{"compound": "orthorhombic aluminum tetraoxycarbide", "space_group": "#36", "system": "+0.5% [100] uniaxial strain", "method": "HSE06", "calculated electronic band gap [eV]": 5.20}
{"compound": "monoclinic lithium orthoniobate", "space_group": "#12", "method": "GW (G0W0@r²SCAN)", "calculated electronic band gap [eV]": 4.32}
{"compound": "Nb8Fe", "space_group": "I4/mmm", "method": "LDA", "calculated electronic band gap [eV]": 0.00}
{"compound": "Sc2InN", "space_group": "R-3m", "system": "+1% uniaxial strain along [0001]", "method": "PBEsol", "calculated electronic band gap [eV]": 0.00}
{"compound": "hexagonal TaNbPd6", "space_group": "#187", "system": "biaxial ε∥ = -1%, (11-20) plane", "method": "r2SCAN", "calculated electronic band gap [eV]": 0.00}
{"compound": "Ti3S2SeTe3", "space_group": "R3", "method": "HSE06+D3(BJ)", "calculated electronic band gap [eV]": 0.00}
{"compound": "V8N", "space_group": "P42/mnm", "method": "HSE06", "calculated electronic band gap [eV]": 0.00}
{"compound": "hexagonal Ti2PSb", "space_group": "#194", "system": "+2% [11-20] uniaxial strain", "method": "PBEsol", "calculated electronic band gap [eV]": 0.00}
{"compound": "monoclinic Pt3TeSe3S2", "space_group": "#8", "system": "biaxial ε∥ = -3%, (010) plane", "method": "OFR2", "calculated electronic band gap [eV]": 0.00}
{"compound": "hexagonal CsYbSe2", "space_group": "#194", "method": "HSE06", "remark": "doubtful: two programs disagree under PBEsol; 4f levels left out", "calculated electronic band gap [eV]": 2.73}
{"compound": "triclinic C24H15F6O8PS8", "space_group": "#2", "method": "HSE06+D3(BJ)", "calculated electronic band gap [eV]": 0.26}
{"compound": "monoclinic Cd3Mg3Se2Te4", "space_group": "#8", "method": "optPBE-vdW", "calculated electronic band gap [eV]": 1.28}
{"compound": "orthorhombic carbon disulfide", "space_group": "#62", "method": "HSE06+D3", "calculated electronic band gap [eV]": 4.16}
{"compound": "triclinic C10H14O4Pt", "space_group": "#2", "method": "HSE06+D3(BJ)", "calculated electronic band gap [eV]": 3.63}
{"compound": "tetragonal SnZrO3", "space_group": "#99", "system": "+1% [110] uniaxial strain", "method": "WC", "calculated electronic band gap [eV]": 1.29}
{"compound": "AgLi2IrH6", "space_group": "P-3m1", "system": "+0.5% biaxial strain in the (0001) plane", "method": "AM05", "calculated electronic band gap [eV]": 1.84}
{"compound": "trigonal Fe2In3", "space_group": "#164", "system": "biaxial ε∥ = -1%, (0001) plane", "method": "PBEsol+DMFT", "calculated electronic band gap [eV]": 0.00}
{"compound": "trigonal PbCdZnSe3", "space_group": "#156", "method": "B3LYP", "calculated electronic band gap [eV]": 2.13}
{"compound": "monoclinic Si2SSe3", "space_group": "#12", "system": "ordering with C2/m symmetry, 50% of pairs unlike", "method": "PBEsol+D3(BJ)", "calculated electronic band gap [eV]": 2.09}
{"compound": "hexagonal Sc2SnN", "space_group": "#194", "method": "HSE06", "calculated electronic band gap [eV]": 0.00}
{"compound": "cubic NbCu2Al", "space_group": "#225", "method": "SOGGA", "calculated electronic band gap [eV]": 0.00}
{"compound": "orthorhombic TaNbIr", "space_group": "#69", "method": "rev-vdW-DF2", "calculated electronic band gap [eV]": 0.00}
{"compound": "tetragonal K2MgCl2I2", "space_group": "#139", "system": "under 1 GPa pressure", "method": "MN12-SX", "calculated electronic band gap [eV]": 4.94}
{"compound": "NaCl-type neptunium monophosphide", "method": "WC", "calculated electronic band gap [eV]": 0.00}
{"compound": "orthorhombic Na2SiSe3", "space_group": "#36", "system": "biaxial ε∥ = +1%, (001) plane", "method": "PBEsol", "calculated electronic band gap [eV]": 2.03}
{"compound": "cubic Cu3AsS4", "space_group": "#215", "system": "biaxial ε∥ = -2.4%, (001) plane", "method": "HSE06", "calculated electronic band gap [eV]": 0.00, "lab value": "unstrained Cu3AsS4 (phase not stated): band gap 1.24 eV (298 K)"}
{"compound": "monoclinic SnFBr", "space_group": "#11", "method": "HSE06", "calculated electronic band gap [eV]": 2.85}
{"compound": "hexagonal W3Co2Al3", "space_group": "#189", "system": "biaxial ε∥ = -1.2%, (11-20) plane", "method": "HISS", "calculated electronic band gap [eV]": 0.00}
{"compound": "Ti6NiPt", "space_group": "Pm-3", "method": "HSE06", "calculated electronic band gap [eV]": 0.00}
{"compound": "rhombohedral TlICl6", "space_group": "#166", "method": "PBEsol", "calculated electronic band gap [eV]": 1.99}
{"compound": "orthorhombic NbRu4Al3", "space_group": "#65", "system": "biaxial ε∥ = +0.8%, (100) plane", "method": "HISS", "calculated electronic band gap [eV]": 0.00}
{"compound": "Ag2Bi2O2SSe", "space_group": "P4mm", "method": "evGW0@r²SCAN", "calculated electronic band gap [eV]": 1.07}